First-principles data

Q: What does GGA-PBE give for a sheet of Ge2SSe (+2% biaxial strain in its plane)?
A: The lowest optical phonon frequency at Γ (imaginary shown as negative) is 45.21 cm^-1.

Q: What does HSE06@PBE give for scheelite strontium tungsten oxide [I41/a, No. 88]?
A: The calculated bandgap is 6.25 eV.

Task: estimate the CHGNet 0.3.0 (machine-learned potential) result for tetragonal ScTaO4 (scandium orthotantalate) [P-4m2, No. 115] (under 4 GPa pressure).
Answer: atomic volume 10.6 A^3/atom

Task: estimate the GGA-PBEsol result for BaCaTi2O6 [P4/mmm] (-0.75% biaxial strain in the (001) plane).
Answer: energy relative to the unstrained structure 1.790 meV per atom and ⟨σ_∥⟩ (tension positive) -2.974 GPa

Q: What does GGA-PBE give for orthorhombic ordered Mg0.75Zn0.25S [Cmmm, No. 65]?
A: The heat of formation is -1.20 eV/atom.

Task: estimate the GGA-PBEsol result for V2ZnAl [P4/mmm].
Answer: atomic volume 13.5 A^3/atom

Q: What does GGA-PBE give for ScIn2GaN4 [P3m1] (at 10 GPa) (remark: doubtful)?
A: The one-third of the trace of the high-frequency dielectric tensor is 7.032 and the polarization-averaged long-wavelength refractive index is 2.652.

Task: estimate the GGA-PBEsol result for rhombohedral ordered In0.2Al0.8N [R-3m, No. 166] ((0001) in-plane biaxial strain of -1.5%).
Answer: unit-cell edge length a 2.902 angstrom, length of lattice vector c 36.59 angstrom, mass density 5.467 g cm⁻³, average nearest-neighbor distance 2.048 angstrom, shortest center-to-vertex distance in the In coordination polyhedron 2.241 angstrom and d_max from In to its first coordination shell 2.241 angstrom

Q: What does r²SCAN give for a two-dimensional structure of TiSnTaS6 (strained +3.6% along both in-plane axes) (remark: doubtful)?
A: The electron work function is 6.00 eV.

Q: What does GGA-PBEsol give for a two-dimensional structure of NbMoS4?
A: The ionisation energy is 5.94 eV.

Task: estimate the PBE+D3(BJ) result for trigonal ordered GaSe0.875S0.125 [P3m1, No. 156] (under 1.5 GPa pressure).
Answer: calculated min. direct gap 0.801 eV

Q: What does PBE0@PBE give for Cs2O6IBr [Cm] (-1% biaxial strain in the (001) plane)?
A: The calculated min. direct gap is 5.127 eV.